Simulation summary

formula & symmetry & system & functional & remark & result \\
\hline
LiScC$_{2}$O$_{6}$ & R-3, rhombohedral & neutral C self-interstitial, 30 atoms per supercell & HSE06 & - & largest shift of a host atom 0.783 Å \\
Hg3Zn3SeTe5 & Pm & Au substituting for Hg (site 3 of 3), 1 in 6 & PBEsol & doubtful: the moment doesn't fit the electron count, so bands are partly filled on this k-mesh & net spin moment of the cell 0.505 μB; largest spin moment on one atom 0.063 μB \\
VW$_{3}$CN$_{3}$ & P3m1, trigonal & neutral W vacancy (site 1 of 3), 32 atoms per supercell & HSE06 & - & density of states within about 0.4 eV of the Fermi level 0.275 states/eV per atom \\
Nb$_{3}$V$_{8}$Mo & P3m1, trigonal & Ta on the Nb site (next to 4 Nb and 12 V), 1 out of 9 & r²SCAN+D3(BJ)-ATM & - & substitution energy -0.27 eV \\
SrAuP & P-6m2, hexagonal & (11-20) slab, film 8.5 angstroms in thickness & MS1 & doubtful: it includes the strain energy of another functional's geometry & surface energy 0.77 J/m2 \\
La$_{2}$AuSi$_{2}$ & C2/m, monoclinic & - & PET-OMAD-S (machine-learned potential) & - & formation energy -0.86 eV/atom \\
LaCu$_{2}$F$_{6}$ & C2/m, monoclinic & (010) slab, film 8.1 angstroms in thickness & PBEsol & - & surface energy 0.37 J/m2 \\
Y$_{6}$PAs$_{5}$ & C2/m, monoclinic & - & HSE06 & - & density of states within about 0.4 eV of the Fermi level 0.060 states/eV per atom \\
LaAu$_{2}$AgAl$_{2}$ & P-3m1, trigonal & - & PBEsol & - & density of states within about 0.2 eV of the Fermi level 0.510 states/eV per atom; shear modulus (Hill average) 42.04 GPa; Young's modulus (Hill average) 110.6 GPa; elastic constant C11 179.4 GPa; elastic constant C12 85.51 GPa; elastic constant C13 67.29 GPa \\
NaCl-type SnSe & - & (110) slab, film 12.6 angstroms in thickness & optB88-vdW & - & surface energy 0.37 J/m2 \\
HgTeSe2 & C2/m & sheet, 2 layers & GW (G0W0@r²SCAN) & - & calculated smallest direct gap 1.777 eV \\
V$_{3}$C$_{2}$ & P4/mbm, tetragonal & - & HSE06 & - & density of states within about 0.4 eV of the Fermi level 0.356 states/eV per atom; shear modulus (Hill average) 191.7 GPa; Young's modulus (Hill average) 480.6 GPa; elastic constant C11 580.1 GPa; elastic constant C12 188.5 GPa; elastic constant C13 203.6 GPa \\
AgIn$_{3}$P$_{2}$Te$_{2}$ & P-4m2, tetragonal & Ge on the P site, 25% Ge-doped & r²SCAN & - & lattice constant a 4.322 Å; lattice constant c 12.83 Å; mean distance from the doped site to its 4 nearest neighbours 2.603 Å; change in volume per atom 1.079 % \\
V$_{4}$Mo$_{5}$ & C2/m, monoclinic & (110) slab, film 7.4 angstroms in thickness & HSE06 & doubtful: it includes the strain energy of another functional's geometry & surface energy 3.34 J/m2 \\
Y$_{4}$InSnC$_{2}$ & P-6m2, hexagonal & (11-20) slab, film 3.6 angstroms in thickness & r²SCAN & - & surface energy 0.98 J/m2 \\
ZrTaC & C2/m, monoclinic & (110) slab, film 9.1 angstroms in thickness & HSE06 & doubtful: it includes the strain energy of another functional's geometry & surface energy 2.92 J/m2 \\
Zr3MnAl3Si2 & P-62m & (10-10) surface, 5.7 Å film & PBEsol & - & density of states within about 0.2 eV of the Fermi level 0.790 states/eV per atom \\
V4Mo4Cr & I4/mmm & (110) surface, 6.4 Å film & r²SCAN & - & density of states within about 0.2 eV of the Fermi level 1.029 states/eV per atom \\
SrFeCr2O8 & P-3m1 & - & r²SCAN+rVV10 & - & density of states within about 0.4 eV of the Fermi level 0.256 states/eV per atom; spin polarisation near the Fermi level -99.23 %; largest spin moment on one atom 3.784 μB \\
Ba$_{5}$Sr$_{4}$Ca$_{4}$ & P-1, triclinic & La on the Sr site, 1 out of 8 & r²SCAN & - & lattice constant a 4.839 Å; lattice constant b 12.59 Å; lattice constant c 12.07 Å; mean distance from the doped site to its 14 nearest neighbours 4.341 Å; change in volume per atom -1.933 % \\
Sc2Pd2Sn & P4/mbm & (100) surface, 3.7 Å film & PBEsol+DMFT & - & largest lasting moment of a d shell in the paramagnet 0.018 μB; largest instantaneous moment of a d shell 0.742 μB; mass enhancement of the quasiparticles 1.006 \\
smirnite (Bi$_{2}$TeO$_{5}$) & - & Zr on the Bi site (3-fold site), 1 out of 8 & rVV10 & - & substitution energy -4.78 eV \\
Cs2Cd2SnTe4 & C2/m & (010) surface, 7.0 Å film & PBEsol & - & surface energy 0.35 J/m2 \\
LaAuO & P4/nmm & (101) surface, 10.6 Å film & AM05 & doubtful: it includes the strain energy of another functional's geometry & surface energy 0.70 J/m2 \\